{"compound": "C10H18AuClCuN4O4", "space_group": "C222_1, orthorhombic", "method": "r2SCAN+rVV10", "net magnetic moment [μB per atom]": 0.0}